First-principles data

[r2SCAN] monoclinic-phase HfO2(-111) without adsorbates, one impact of a neutral 5 eV Cl atom, incident along the normal, on a line that passes 0.80 Å from O 1.2 Å below the top and 1.59 Å from Hf 1.2 Å below the top, slab at 0 K (remark: not checked against measurements; one trajectory, not a mean): irreversible energy change: relaxed slab with the Cl and all ejecta at rest, over the untouched slab and the free projectile = -1.37 eV